DFT results

| formula | case | functional | remark | result |
|---|---|---|---|---|
| amorphous Ga-Zn mixed oxide with a molar Ga-to-Zn ratio of 1:2 | Zn atom (bonded to 5 O; 3.16 Å from the defect) at an O vacancy holding one H (charge -1; as H on metal; the missing O was bonded to 1 Ga and 3 Zn; nearest metals Zn at 1.3 Å, Ga at 1.7 Å, Zn at 2.0 Å, Zn at 2.1 Å and Zn at 3.2 Å) | HSE06 on r2SCAN geometries | such values missed their lab check; a learned potential made the glass; it may ionize in a larger cell; metals trap two of the electrons, and in HSE06 such forms are almost never as stable as charge +1 | quadrupole coupling C_Q of ⁶⁷Zn -23.3 MHz |
| amorphous In-Zn oxide (In:Zn = 1:2) | Zn atom (bonded to 4 O at 1.90 to 2.14 Å), defect-free, quenched sample 5 | LAK on r2SCAN geometries | such values missed their lab check; a learned potential made the glass | quadrupole coupling C_Q of ⁶⁷Zn 26.2 MHz |
| amorphous In-Zn mixed oxide with a molar In-to-Zn ratio of 1:5 | Zn atom (neighbours O at 1.87, 1.89 and 1.89 Å; nearest metal Zn at 2.86 Å; 2.53 Å from the defect) at an O vacancy (charge +2; the missing O was bonded to 1 In and 3 Zn; nearest metals Zn at 2.4 Å, Zn at 2.5 Å, Zn at 2.7 Å, Zn at 3.1 Å and In at 3.1 Å) | LAK on r2SCAN geometries | such values missed their lab check; a learned potential made the glass; includes a lasting rearrangement of the glass | quadrupole coupling C_Q of ⁶⁷Zn 57.3 MHz; field-gradient asymmetry η 0.10 |